First-principles data

triclinic O7 Ti4 [P$\bar{1}$] was studied in SCAN, where its Ti spin magnetic moment m$_{s}$ equals 0.29 Bohr magnetons.